Calculated properties

crystal  space group  case  method  remark  result
Ni5Cu2  Immm, No. 71  -  DFT-r2SCAN  -  energy of formation 0.05 eV/atom
Hf5TaVC3  P3m1, No. 156  pressure: 3 GPa  vdW-DF2  -  net moment 0.09 μB/atom
Ba2CoZnO2S2  P3m1, No. 156  lattice parameters set to Sr2CoZnO2S2 values  DFT-HSE06  -  onset of strong absorption (10 per μm) 4.430 eV; reflectance at 589 nm 13.63 %; refractive index at 589 nm 2.171; extinction coefficient at 589 nm 0.000; refractive index at 193 nm 2.596; extinction coefficient at 193 nm 0.697
FrK2Au3Sb2  R-3m, No. 166  -  PET-MAD-S 1.6 (machine-learned potential)  -  shear modulus (Hill average) 9.89 GPa; Young's modulus (Hill average) 26.07 GPa; elastic constant C11 34.61 GPa; elastic constant C12 17.75 GPa; elastic constant C13 18.41 GPa; elastic constant C33 37.11 GPa
HfTiNbPb  P4mm, No. 99  -  N12  -  elastic constant C13 88.90 GPa; elastic constant C33 162.5 GPa; elastic constant C44 61.43 GPa; Poisson's ratio (Hill average) 0.322; longitudinal speed of sound in a polycrystal 4.080 km/s; transverse speed of sound in a polycrystal 2.092 km/s
K2Ti4O9  C2/m  -1.2% uniaxial strain along [010]  DFT-r2SCAN  -  volume 13.3 Å³/atom
AgCuIn2S4  I-42m, No. 121  [001]–[110] shear strain: +3.38%  DFT-r2SCAN  -  calculated smallest direct gap 0.322 eV
Mg3Si2GeP6  C2, No. 5  -  DFT-r2SCAN  -  density 2.535 g/cm³; mean distance to the nearest neighbour 2.340 Å; lattice constant a 13.00 Å; lattice constant b 5.344 Å; lattice constant c 7.979 Å; β of the conventional cell 113.7 °
Li2Cd2PSb  R3m, No. 160  -  PET-OMat-S (machine-learned potential)  without LO-TO splitting  top optical phonon 283 cm-1
Zn4SeTe3  Cmmm, No. 65  -  PET-MAD-S 1.6 (machine-learned potential)  -  bulk modulus 62 GPa
Pd4InGa5  Cm, No. 8  -  rMS-RPBEl  -  volume 16.9 Å³/atom
PdGa2F5  P4/mmm, No. 123  -  DFT-PBEsol  -  density of states within about 0.2 eV of the Fermi level 0.070 states/eV per atom